The (010) surface of herzenbergite (stannous sulfide) (8.1 Å thin film) was studied in LDA (remark: doubtful: it includes the strain energy of another functional's geometry), where its surface formation energy equals 0.5 J m⁻².
Within EAM (force field), the (110) surface of NiMg [Pm-3m] (6.4 Å film) is found to have a surface formation energy of 0.8 J m⁻².
tetragonal CuOsZr₂ (110) [P4/mmm] (4.6 Å thin film) was studied in PET-OMAD-S (machine-learned potential), where its surface formation energy equals 1.5 J m⁻².
wurtzite aluminum monophosphide (101̄0) (6.7 Å thin film) was studied in PBE+D3(BJ) (remark: doubtful: it includes the strain energy of another functional's geometry), where its surface formation energy equals 1.1 J m⁻².
orthorhombic AsNb₂P (010) [Imm2] (3.4 Å thin film) was studied in PBEsol, where its surface formation energy equals 2.1 J m⁻².
trigonal PtSeTe (112̄0) [P3m1] (11.8 Å thin film) was studied in PBE (remark: doubtful: it includes the strain energy of another functional's geometry), where its surface formation energy equals 0.8 J m⁻².
Within PBEsol, beta-iron monoboride (001) (7.9 Å thin film) is found to have a surface formation energy of 3.3 J m⁻².
In experiments on NaBr (Fm-3m), the surface energy is 0.178 J/m² ((001) face, extrapolated to 0 K, cleavage or contact angle). rock-salt sodium bromide (110) [Fm3̄m] (12.5 Å thin film) was studied in PET-MAD-S 1.6+D3(BJ) (machine-learned potential), where its surface formation energy equals 0.4 J m⁻².
Within PET-OMAD-S (machine-learned potential), orthorhombic HfS₄Sn (110) [Imma] (10.3 Å thin film) is found to have a surface formation energy of 0.5 J m⁻².
fluorite-type cobalt disilicide (111) (6.1 Å thin film) was studied in PBEsol (remark: doubtful: it includes the strain energy of another functional's geometry), where its surface formation energy equals 1.7 J m⁻².
orthorhombic NiRu₃ (110) [Cmc2₁] (13.5 Å thin film) was studied in r2SCAN (remark: doubtful: it includes the strain energy of another functional's geometry), where its surface formation energy equals 3.2 J m⁻².
rhombohedral Ge₂NiPtTi₂ (112̄0) [R3m] (6.1 Å thin film) was studied in BLYP (remark: doubtful: it includes the strain energy of another functional's geometry), where its surface formation energy equals 1.7 J m⁻².
Experiment gives In (I4/mmm) a mean surface energy of 0.63 J/m² (generally measured just below the melting point). cubic indium metal (001) [Fm3̄m] (12.0 Å thin film) was studied in PBE, where its surface formation energy equals 0.3 J m⁻².
Within PBE, rhombohedral CdHgSSe (112̄0) [R3m] (4.3 Å thin film) is found to have a surface formation energy of 0.2 J m⁻².
Within PET-OMat-S (machine-learned potential), the (100) surface of rutile VO2 [P42/mnm] (4.5 Å film) is found to have a surface formation energy of 1.0 J m⁻².
Within PBEsol, B33 HfNi (010) (19.4 Å thin film) is found to have a surface formation energy of 1.9 J m⁻².